Sn-doped Σ5 (310)[001] symmetric tilt grain boundary in fcc Ir, Ir-site substitution, solute areal density 1.07 nm⁻² by r2SCAN + Landauer transport (remark: this method missed its lab check on pure metals' clean boundaries; may not be converged) -> solute contribution to the specific grain boundary resistance 0.011 fΩ m², RA product 0.800 fΩ m², ⟨R⟩, average electron reflection probability 62.1 %, G/A (Landauer) 0.7756 ×10¹⁵ S/m²
fcc Cu with Si at its Σ27 (115)[1-10] symmetric tilt grain boundary, Cu-site substitution, solute areal density 3.01 nm⁻² by r2SCAN + Landauer transport (remark: this method missed its lab check on pure metals' clean boundaries; may depend on the cell's size; may not be converged; the boundary changed form in its last relaxation) -> solute contribution to the specific grain boundary resistance 0.153 fΩ m², RA product 0.274 fΩ m², ⟨R⟩, average electron reflection probability 23.6 %, G/A (Landauer) 0.8623 ×10¹⁵ S/m²
Mg solutes at the symmetric Σ3 (111)[1-10] tilt boundary in bcc W, W-site substitution, solute areal density 2.87 nm⁻² by r2SCAN + Landauer transport (remark: this method missed its lab check on pure metals' clean boundaries; the functionals differ widely on the added resistance; may not be converged) -> solute contribution to the specific grain boundary resistance -0.020 fΩ m², RA product 1.45 fΩ m², ⟨R⟩, average electron reflection probability 55.1 %, G/A (Landauer) 0.3794 ×10¹⁵ S/m²
Cu substituting for Si at the (011) twin boundary in MnP-type NiSi, 1.51 solute atoms per nm² by PBEsol + Landauer transport (remark: the same calculation in r2SCAN missed its lab check on pure metals' clean boundaries; the solute hardly binds there; the solute's site lies off the boundary plane; may not be converged) -> solute contribution to the specific grain boundary resistance 0.18 fΩ m², RA product 1.97 fΩ m², ⟨R⟩, average electron reflection probability 52.8 %, G/A (Landauer) 0.2688 ×10¹⁵ S/m²